First-principles data

Crystal; Symmetry; System; Theory; Remark; Result
near-interface trivalent silicon (two N back bonds, one O back bond), Si2N2O on Si(001); -; 3.5 Å into the amorphous Si2N2O from interface 1, total charge 0, reaction: Si• + HCl → Si-Cl + H; LC-ωPBE; "one path at one site in one model; an end point may not be fully relaxed; more than one step, with one saddle converged; the path dips below its start; not checked against measurements"; forward barrier 0.25 eV
H2O adsorbed on the bare (111) facet of Pt; -; molecular adsorption, coverage 0.94 nm⁻²; r2SCAN+rVV10; this method missed its lab check; adsorption energy (negative if bound) -0.51 eV
free pair of neutral bromine and bismuth atoms; -; spin-polarized (unrestricted), lowest state found; scalar-relativistic r2SCAN; -; "expectation value of S² (1.4 Å apart) 2.01; expectation value of S² (1.5 Å apart) 2.01; expectation value of S² (1.6 Å apart) 2.01; expectation value of S² (1.8 Å apart) 2.01; expectation value of S² (2 Å apart) 2.01; expectation value of S² (2.2 Å apart) 2.01"
bare Ru(0001); -; "reaction [C6H17N2Si]* + Ru(dmpd)2 → dmpd* + [C6H17N2Si]Ru(dmpd)* (Ru(dmpd)2 = bis(2,4-dimethylpentadienyl)ruthenium) at a full inhibitor layer of bis(dimethylamino)dimethylsilane (bound by SiMe2(NMe2)2 → SiC6H17N2* + ½ H2; 1.9 per nm²), 1.57 nm² cell, gas at 10 Pa"; transition-state theory on optB88-vdW//r2SCAN+rVV10; "not checked against measurements; from a constrained structure, not a true saddle; the final products' energy is unknown; with estimated vibrations"; "log10 of the net rate per site in s⁻¹, ignoring competing reactions (150 °C) -33.3; log10 of the net rate per site in s⁻¹, ignoring competing reactions (250 °C) -27.5; log10 of the net rate per site in s⁻¹, ignoring competing reactions (350 °C) -23.5"
amorphous In-Ga-Zn oxide (In:Ga:Zn = 3:1:2); -; "O atom (bonded to 1 In, 1 Ga and 2 Zn; 2.71 Å from the defect) at an O vacancy holding one H (charge +1; as H on metal; the missing O was bonded to 3 In; nearest metals In at 2.1 Å, In at 2.2 Å, In at 2.6 Å, Zn at 3.3 Å and Zn at 3.5 Å)"; LAK on r2SCAN geometries; "such values missed their lab check; a learned potential made the glass; the sign means little, as η is near 1"; quadrupole coupling C_Q of ¹⁷O -3.62 MHz
LaF3(0001); -; reaction La* + CO(g) → La(CO)* at a top La atom (originally bonded to 9 F), 1.33 nm² cell; r2SCAN+rVV10; not checked against measurements; reaction energy of the ligand's uptake -0.37 eV
SiO2 on Si3N4; -; "Si atom (bonded to 3 O at 1.61 to 1.63 Å and 1 N at 1.71 Å; 2.5 Å into the amorphous SiO2 from the interface) in a stack"; HSE06 ΔSCF; "atoms' shifts narrowly missed their lab check; one small model of the interface; the frozen core made Si's shifts 12% too large in test molecules; includes this model's interface dipole"; core-level Si 2p binding-energy shift (relative to the mean line inside the amorphous Si3N4) 1.28 eV
Rb3Cu8S6; C2/m; crystal structure from r²SCAN, cell edges b, c, a in order of increasing length; r2SCAN + SOC + Boltzmann transport with a constant relaxation time; "the same calculation in r2SCAN missed its lab check on Hall coefficients for a constant mean free path; so anisotropic that a polycrystal's value can lie far from the mean"; ordinary weak-field Hall coefficient at 295 K (negative if electron-like) (averaged over directions) -6.88 ×10⁻¹⁰ m³/C
gas-phase reaction GeMe3(OEt) → GeHMe3 + MeCHO; -; -; ωB97M(2)//PBE0-D3(BJ); not checked against measurements; reaction enthalpy at 298 K 105.6 kJ/mol
oxygen interstitial defect in a-In-Zn-O, In/Zn = 1/2; -; where at net charge 0 the defect is a peroxide dumbbell, its two O ends bound to Zn at 2.04/2.05/2.11 Å and 2.01/2.02 Å respectively; HSE06; "a learned potential made the glass; not checked against measurements, and a related check on crystals missed; a single hole may be bound too weakly; one site in one model"; "transition level below conduction band (0/-1) -0.17 eV; transition level below conduction band (-1/-2) 0.62 eV; transition level above valence band (0/-1) 2.16 eV; transition level above valence band (-1/-2) 1.37 eV"
amorphous Si3N4 with 4.3 NH2 and 4.3 NH per nm²; -; "reaction N-H* + Hf(NMe2)4 → N-Hf(NMe2)3* + HNMe2 (Hf(NMe2)4 = tetrakis(dimethylamido)hafnium) at a full inhibitor layer of 2,2,6,6-tetramethyl-3,5-heptanedione (enol) (bound by Hthd + NH2* → C11H19O2* + NH3; 1.7 per nm²), less one molecule per cell,, 1.16 nm² cell, gas at 10 Pa"; transition-state theory on rev-vdW-DF2//r2SCAN+rVV10; "not checked against measurements; its edge-sharing tetrahedra may be unusually reactive; one patch of a glass that a learned potential made; the reference layer relaxed to a lower form; the slab has a lower form; with estimated vibrations"; "log10 of the net rate per site in s⁻¹, ignoring competing reactions (150 °C) -11.6; log10 of the net rate per site in s⁻¹, ignoring competing reactions (250 °C) -10.9; log10 of the net rate per site in s⁻¹, ignoring competing reactions (350 °C) -10.4"
gas-phase ion-pair dissociation e⁻ + PdOCl → PdCl⁺ + O⁻ + e⁻; -; -; CCSD(T)//ωB97X-D3(BJ); not checked against measurements; thermochemical threshold energy at 0 K 10.95 eV
InGaZnO4 with an amorphous structure; -; "Zn atom (bonded to 4 O; 2.86 Å from the defect) at interstitial H (charge -1; as a hydroxyl; nearest metals Zn at 2.4 Å, Ga at 2.5 Å, Ga at 2.7 Å, Zn at 2.9 Å and Zn at 2.9 Å)"; r2SCAN; "such values missed their lab check; a learned potential made the glass; it may ionize in a larger cell; metals trap two of the electrons, and in HSE06 such forms are almost never as stable as charge +1"; "quadrupole coupling C_Q of ⁶⁷Zn -19.2 MHz; field-gradient asymmetry η 0.40"
fluorosilicate glass (SiOF) with 7% F (modelled as Si36F8O68); -; one NO molecule, at one cell's bottleneck, in a ring of 11 Si and 11 O atoms, centred 2.02 Å from the nearest atom of the undisturbed glass, closest contact O to F 2.61 Å, at the transition state; r2SCAN+rVV10; "the glass is a bond-switching model; the search can miss sites where the gas takes an electron or reacts"; "Bader charge of the molecule -0.01 e; share of the free molecule's spin that stays on it 0.97; bond length in the molecule 1.164 Å; largest displacement of an atom of the glass 0.68 Å; strain energy of the glass 0.29 eV"
wurtzite AlN doped with 8.33% Dy on the cation sites; -; stress-free, Al44Dy4N48 SQS supercell, one configuration, monodomain; HSE06; the same calculation in r2SCAN+rVV10 missed its lab check; "piezoelectric constant d33 7.3 pm/V; piezoelectric constant d31 -3.0 pm/V; piezoelectric constant d15 -3.0 pm/V; piezoelectric constant d33,f of a clamped film (along c) 5.12 pm/V"
W (110), bare; -; "reaction AlMe2(OiPr) → AlC4H10O* + CH3* (AlMe2(OiPr) = isopropoxodimethylaluminium) at a full inhibitor layer of butanethiol (bound by BuSH → C4H9* + S* + ½ H2; 2.7 per nm²), surface cell area 1.48 nm², p = 10 Pa"; transition-state theory on optB88-vdW//r2SCAN+rVV10; "not checked against measurements; from a constrained structure, not a true saddle; the inhibitors move aside, over an unknown barrier; the product can fall back, so it assumes a further step that takes 1 s; the top may be a constrained point on the way into the layer; with estimated vibrations"; "log10 of the net rate per site in s⁻¹, ignoring competing reactions (150 °C) 0.8; log10 of the net rate per site in s⁻¹, ignoring competing reactions (250 °C) -0.6; log10 of the net rate per site in s⁻¹, ignoring competing reactions (350 °C) -3.0"
adsorbate-free monoclinic HfO2(001) surface; -; ordered monolayer of the thiol C11H24S (R-SH → RS* + H*, R = undecyl, H* on a surface anion), coverage 2.53 molecules nm⁻², 2 per surface cell; rev-vdW-DF2; "this kind of calculation missed its lab check; such changes were mostly too negative; includes a rearrangement of the surface"; change in work function on coating (the step in the vacuum level, with no band bending) -0.53 eV
O interstitial in amorphous In-Ga-Zn-O (In:Ga:Zn = 2:1:3); -; at a site where it rests at charge 0 as a peroxide ion, with O bonded to In at 2.16 Å, In at 2.25 Å, In at 2.29 Å, and O bonded to Zn at 2.07 Å, Zn at 2.10 Å; r2SCAN; "a learned potential made the glass; not checked against measurements, and a related check on crystals missed; the RPA puts such levels lower in energy; one site in one model; includes a lasting rearrangement of the glass"; transition level below conduction band (0/-2) 0.64 eV
In in place of one Si atom 3.1 Å below the Si-terminated C54-TiSi2(111) surface; -; axes a < b < c; BEEF-vdW on rescaled rev-vdW-DF2 geometries; "the same calculation in rev-vdW-DF2 missed its lab check on pure metals; the clean surface is partly reconstructed"; "substitution energy (In taken from gaseous InH3 minus 3/2 H2, Si returned to solid Si) -0.27 eV; segregation energy (from the like site 4.4 Å deep, negative if this site is favored) -0.14 eV"
gas-phase dissociative electron attachment e⁻ + AlMe(OSiH3) → AlMe + SiH3O⁻; -; -; B2GP-PLYP-D3(BJ)//ωB97X-D3(BJ); not checked against measurements; thermochemical threshold energy at 0 K 1.17 eV
free-standing Hf0.5Zr0.5O2 slab (parent phase: tetragonal P42/nmc, orientation: (001), cation layers: 5); -; orientation given in the axes of a 3.6 × 3.6 × 5.2 Å cell, Hf planes alternating with Zr planes, both faces clean; r2SCAN+rVV10; not checked against measurements; "surface stress along the cell's 5.06 Å edge (positive if tensile) 2.04 N/m; surface stress perpendicular to the cell's 5.06 Å edge (positive if tensile) 2.13 N/m; magnitude of the shear surface stress along the cell's 5.06 Å edge 0.02 N/m"
amorphous In-Ga-Zn oxide (In:Ga:Zn = 2:1:1); -; In atom (bonded to 5 O at 2.11 to 2.24 Å) (the lower in coupling of 2 such), defect-free, quenched sample 2; r2SCAN; "such values missed their lab check, which had only other elements; a learned potential made the glass"; "quadrupole coupling C_Q of ¹¹⁵In -168 MHz; field-gradient asymmetry η 0.78"
non-defect O atom near the interface of a-InGa3Zn2O8 with an a-HfO2 overlayer; -; 2.6 Å into the amorphous InGa3Zn2O8 from interface 2, total charge +1, reaction: O-H → H on another O, sought towards the channel's middle; r2SCAN + harmonic transition-state theory; "one path at one site in one model; only H's modes are counted, with one too many at the saddle; no tunnelling; not checked against measurements"; "kinetic isotope effect on the forward rate, hydrogen over deuterium (at 125 °C) 2.3; kinetic isotope effect on the forward rate, hydrogen over deuterium (at 400 °C) 1.6"
m-zirconia; -; H at an interstitial site neighboring H at an interstitial site, charge -1, spin 1/2, about C1 symmetry, nucleus: H with 1 O at 0.98 Å and 1 Zr at 2.40 Å, part of the defect, 2.4 Å from the atom with the most spin; HSE06; this charge is never the stable one; "isotropic ¹H hyperfine coupling a 12.2 MHz; axial ¹H hyperfine coupling b (A∥ = a + 2b) 2.51 MHz; net spin on the atom (in its Voronoi cell) 0.015 electrons; net s spin on the atom (in its PAW sphere) 0.003 electrons"